Computed values

Hf2NbMo3 (R-3m), -2% (0001) biaxial strain / HSE06 / D(E) averaged from about 0.2 eV below to about 0.2 eV above E_F 0.442 states/eV per atom / E_strain 16.46 meV per atom / mean in-plane normal stress in the tension-positive convention -7.461 GPa
V7Cu (Im-3m) / r²SCAN+SOC / cell volume per atom 13.0 A^3/atom
caesium uranate (Cmmm), under uniaxial strain of +1% in the [100] direction / PBEsol / cell volume per atom 26.3 A^3/atom
Pb3Cd3SSe5 (P3m1) / LDA / direction-averaged hole mass m_h (harmonic mean) 0.955 m0